PBE+D3(BJ) gives VSnTe4 (P3m1) (spins alternating (0001) planes) a density of states within about 0.4 eV of the Fermi energy of 0.753 states/eV per atom, a maximum site-projected spin moment of 1.626 Bohr magnetons and a ΔE with respect to the FM-initialized state of 0.15 meV per V atom. PBEsol gives RuMoN2 (Cmc21) (ε_biax = +2% in the (001) plane, all other strains zero) a density of states within about 0.4 eV of the Fermi energy of 0.644 states/eV per atom. PBEsol gives VSiC2 (P3m1) (on the lattice of MoSiC2) a density of states within about 0.4 eV of the Fermi energy of 0.461 states/eV per atom, a DOS spin polarization near EF of 12.13 % and a maximum site-projected spin moment of 0.570 Bohr magnetons. PBE gives Zr2VY (P3m1) (in the unit cell of YHfZr2) a density of states within about 0.4 eV of the Fermi energy of 1.377 states/eV per atom, a DOS spin polarization near EF of 3.80 % and a maximum site-projected spin moment of 1.410 Bohr magnetons. PBEsol gives Al10WNb (P312) ((0001)-plane biaxial strain: -1.5%) (remark: doubtful) a density of states within about 0.4 eV of the Fermi energy of 0.299 states/eV per atom. PBE predicts that MgNb2Se6 (P42/mnm) has a density of states within about 0.4 eV of the Fermi energy of 0.371 states/eV per atom. LDA predicts that GeTe (germanium(II) telluride) (F-43m) has a density of states within about 0.4 eV of the Fermi energy of 0.301 states/eV per atom and an E − E_rocksalt of 360.9 meV atom⁻¹. PBEsol predicts that CoPtFeMn (Pmmm) ((100)-plane biaxial strain: -1%) has a density of states within about 0.4 eV of the Fermi energy of 1.174 states/eV per atom and a maximum site-projected spin moment of 2.641 Bohr magnetons. rVV10 gives MnSb2Se4 (C2/m) (NM calculation) a density of states within about 0.4 eV of the Fermi energy of 1.049 states/eV per atom and an E − EFM (FM-initialized reference) of 1287 meV per Mn atom. r²SCAN predicts that Mo2NbZr3N6 (Cm) ((010)-plane biaxial strain: -0.5%) has a density of states within about 0.4 eV of the Fermi energy of 0.226 states/eV per atom, a strain energy of 1.141 meV atom⁻¹ and a ⟨σ∥⟩ (tension positive) of -3.032 GPa. PBE gives Cr2OSe (P-4m2) (NM calculation) a density of states within about 0.4 eV of the Fermi energy of 1.224 states/eV per atom. rev-vdW-DF2 predicts that NiCoV2Si8 (R3m) has a density of states within about 0.4 eV of the Fermi energy of 0.449 states/eV per atom. PBEsol predicts that Nb3Ta4C7 (R-3m) ((0001)-plane biaxial strain: +1.5%) has a density of states within about 0.4 eV of the Fermi energy of 0.338 states/eV per atom, a strain energy of 9.052 meV atom⁻¹ and a ⟨σ∥⟩ (tension positive) of 8.961 GPa. LDA gives Ge6SiC5 (Cm) (external pressure of 12 GPa) a density of states within about 0.4 eV of the Fermi energy of 0.181 states/eV per atom. PBE gives carrollite (copper cobalt sulfide) a density of states within about 0.4 eV of the Fermi energy of 0.457 states/eV per atom. PBEsol predicts that VWCr2N4 (P3m1) has a density of states within about 0.4 eV of the Fermi energy of 0.567 states/eV per atom.